Calculated properties

YSc2GaN4 in Cm was studied in optB88-vdW, where its effective mass of electrons equals 0.33 m0.

CaTiSeO6 in No. 163 was studied in HSE, where its calculated band-gap energy equals 3.88 eV.